Simulation summary

Ca₂PtAu [Amm2], (010)-oriented surface, 3.9 Å film
functional: MS-PBEl
remark: doubtful
density of states within about 0.2 eV of the Fermi energy: 0.617 states/eV per atom

cesium magnesium iodide [P6₃/mmc], (101̄0)-oriented surface, 14.1 Å film
functional: sX-LDA
electron affinity χ: 2.12 eV

Ca₂AuZn₄Si₃ [P4̄m2], substitutional Hf on the Ca site, 1 in 8
functional: rev-vdW-DF2
density of states within about 0.4 eV of the Fermi energy: 0.255 states/eV per atom

CrRh₂Se₄ [P1̄], neutral Rh vacancy defect, 28-atom cell, from the pure elements
functional: HSE
remark: doubtful: it includes the strain energy of another functional's geometry
E_form: 1.33 eV